Formula & Space group & Functional & Result \\
\hline
LaPtGe3 & I4mm & r2SCAN & heat of formation -0.80 eV atom⁻¹ \\
RuBr3 & C2/m & PBEsol+DMFT & calculated bandgap 0.00 eV \\